First-principles data

Ca2ZrTiO6 [Pmm2] by SevenNet-l3i5 (machine-learned potential) => lowest optical phonon at the zone centre (negative if imaginary) 73.62 cm⁻¹
Cd3MgTe4 [Cmmm] by PBE+D3(BJ) => density of states within about 0.2 eV of the Fermi level 0.341 states/eV per atom
4H-zinc sulfide, starting from P63mc structure 1 by GGA-PBEsol => lattice constant a 3.785 Å, lattice constant c 12.39 Å, density 4.210 g/cm³, mean distance to the nearest neighbour 2.319 Å, shortest distance from Zn to another atom 2.318 Å; vs measured: a = 3.82, c = 12.48 Å (4H); ZnS (wurtzite, P63mc): density 4 g/cm³ (specific gravity)
h-boron nitride [P6_3/mmc], at p = 3 GPa by GFN1-xTB (tight binding) => shear modulus (Hill average) 94.99 GPa, Young's modulus (Hill average) 238.9 GPa, elastic constant C11 965.8 GPa, elastic constant C12 279.8 GPa, elastic constant C13 9.21 GPa; vs measured: BN (cubic (c-BN), F-43m) at ambient pressure: shear modulus 405 GPa; BN (hexagonal, P63/mmc) at ambient pressure: Young's modulus 85.91 GPa (ceramic, 296 K, hot-pressed, anisotropic, parallel direction), C11 830 GPa (highly oriented pyrolytic), C12 150 GPa (pyrolytic)